Simulation summary

## gaseous AsMe2(OiPr), name: isopropoxydimethylarsine
ωB97M-V//ωB97X-D3(BJ) results
As(4p) character of the hole left by vertical ionisation: 47 %
O(2p) character of the hole left by vertical ionisation: 17 %
As(4s) character of the hole left by vertical ionisation: 13 %
C(2p) character of the hole left by vertical ionisation: 12 %
H(1s) character of the hole left by vertical ionisation: 7 %
√⟨r²⟩ of the orbital emptied upon vertical ionization: 1.8 Å